Crystal  Space group  Method  Highest spin moment of any atom [μB]  Largest absolute orbital contribution to an atom's magnetic moment [μB]
orthorhombic samarium oxyfluoride (SmOF)  Pnma  r²SCAN+SOC  4.788  0.612